Q: What does r2SCAN+rVV10 give for bis(cyclopentadienyl)ruthenium adsorbed on a full inhibitor layer of acetic acid (bound by AcOH + OH* → C2H3O2* + H2O; 3.4 per nm²) on amorphous SiO2 with 4.1 OH per nm² (1.45 nm² cell) (remark: one patch of a glass that a learned potential made; the slab has a lower form)?
A: The shortest distance from the molecule's H to an inhibitor's O is 2.54 Å, the height of the precursor's Ru above the undisturbed layer's top heavy atom is 0.3 Å and the net Bader charge of the adsorbed molecule is 0.02 e.

Q: What does r2SCAN+rVV10 give for tetrakis(tert-butoxo)hafnium adsorbed on a full inhibitor layer of acetic acid (bound by AcOH → C2H3O2* + ½ H2; 6.7 per nm²), less one molecule per cell, on clean (111) facet of Cu (1.48 nm² cell)?
A: The shortest distance from the molecule's H to an inhibitor's O is 2.40 Å, the height of the precursor's Hf above the undisturbed layer's top heavy atom is 3.4 Å and the net Bader charge of the adsorbed molecule is 0.01 e.

Q: What does r2SCAN+rVV10 give for (2,4-dimethylpentadienyl)(ethylcyclopentadienyl)ruthenium adsorbed on a full inhibitor layer of acetylacetone (enol) (bound by Hacac + NH2* → C5H7O2* + NH3; 3.4 per nm²), less one molecule per cell, on amorphous Si3N4 film surface with NH2 and NH site densities of 4.3 and 4.3 nm⁻², respectively (1.16 nm² cell) (remark: crowded by its periodic images; one patch of a glass that a learned potential made; the slab has a lower form)?
A: The shortest distance from the molecule's H to an inhibitor's O is 2.40 Å, the height of the precursor's Ru above the undisturbed layer's top heavy atom is 1.1 Å and the net Bader charge of the adsorbed molecule is 0.02 e.

Q: What does r2SCAN+rVV10 give for bis(ethylbenzene)molybdenum adsorbed on a full inhibitor layer of butanal (bound by butanal → C4H7O* + ½ H2; 4.0 per nm²) on clean (110) facet of W (1.48 nm² cell)?
A: The shortest distance from the molecule's H to an inhibitor's O is 2.46 Å, the height of the precursor's Mo above the undisturbed layer's top heavy atom is 2.8 Å and the net Bader charge of the adsorbed molecule is 0.26 e.